First-principles data

Task: estimate the r2SCAN meta-GGA result for beta-Ge3N4.
Answer: electron band mass 0.25 mₑ

Q: What does r²SCAN+rVV10 give for ScGe2BiTe5 (P3m1) (-3% biaxial strain in the (0001) plane, other dimensions held) (remark: doubtful: two programs disagree under rev-vdW-DF2)?
A: The electron band mass is 0.46 mₑ.

Q: What does DFT (PBEsol) give for orthorhombic RbHg2ScTe4 (I222)?
A: The electron band mass is 0.48 mₑ.

Q: What does DFT (PBEsol) give for rhodochrosite (MnCO3) (R-3c) (ε_[0001] = +1%, uniaxial)?
A: The electron band mass is 1.46 mₑ.

Task: estimate the r2SCAN meta-GGA result for CuFeBr2I2 (P1) (-2% biaxial strain in the (010) plane).
Answer: electron band mass 4.76 mₑ

Task: estimate the SCAN result for tetragonal Al3B2P5 (I-4m2).
Answer: electron band mass 0.36 mₑ

Q: What does DFT-LDA give for orthorhombic KBa2BiO5 (Immm) ((010) in-plane biaxial strain of -1.5%)?
A: The electron band mass is 0.63 mₑ.

Q: What does DFT-LDA give for Bi3SbS3 (P21/m) (+2% biaxial strain in the (100) plane)?
A: The electron band mass is 0.18 mₑ.

Q: What does HISS give for monoclinic C18H10F2N2 (P21/c) (remark: doubtful)?
A: The electron band mass is 2.45 mₑ.

Q: What does r2SCAN meta-GGA give for wadsleyite (Mg2SiO4) (Imma) (+1.2% biaxial strain in the (001) plane)?
A: The electron band mass is 0.40 mₑ.

Task: estimate the DFT (PBEsol) result for monoclinic Ge3Si (C2/m) (ε_[100] = +1%, uniaxial) (remark: doubtful: the gap is so narrow that the bands may be inverted).
Answer: electron band mass 0.11 mₑ

Q: What does HSE06 hybrid DFT give for UCdO4 (R-3m) (+1.5% biaxial strain in the (0001) plane)?
A: The electron band mass is 3.22 mₑ.

Q: What does vdW-DF give for orthorhombic Cs3NbO4 (Imm2) ((001) in-plane biaxial strain of -0.75%)?
A: The electron band mass is 0.53 mₑ.

Task: estimate the r2SCAN meta-GGA result for tetragonal Ag2TlNbO4 (I-42m) (remark: doubtful: it relaxed to a cell whose proportions differ from the given one's by over 8%).
Answer: electron band mass 0.66 mₑ

Q: What does r²SCAN+D3(BJ) give for triclinic C4H5N3O5 (P-1) (remark: doubtful)?
A: The electron band mass is 4.86 mₑ.

Q: What does HSE06 hybrid DFT give for trigonal InPbIO6 (P312)?
A: The electron band mass is 0.45 mₑ.

Q: What does r2SCAN meta-GGA give for BaSr2Sc4O9 (R-3m)?
A: The electron band mass is 0.70 mₑ.

Q: What does DFT (PBEsol) give for triclinic MgGa2SSe3 (P1)?
A: The electron band mass is 0.19 mₑ.

Q: What does DFT-LDA give for triclinic C6F8O4 (P-1) (under 3 GPa) (remark: doubtful)?
A: The electron band mass is 4.83 mₑ.

Q: What does DFT (PBEsol) give for tetragonal La2Hf2O5Se2 (I4/mmm) ((001) in-plane biaxial strain of -0.75%)?
A: The electron band mass is 0.54 mₑ.

Q: What does r²SCAN+D3(BJ) give for AgAuGa2O4 (C2)?
A: The electron band mass is 0.48 mₑ.

Task: estimate the r²SCAN+D3(BJ) result for monoclinic C8H8Br4 (P21/c) (under 1 GPa) (remark: doubtful).
Answer: electron band mass 2.22 mₑ

Q: What does r²SCAN+D3(BJ)+SOC give for ScSiTe3 (P-31m)?
A: The electron band mass is 0.52 mₑ.

Task: estimate the DFT (PBEsol) result for monoclinic W4Te3Se5 (Cm) (remark: doubtful).
Answer: electron band mass 0.47 mₑ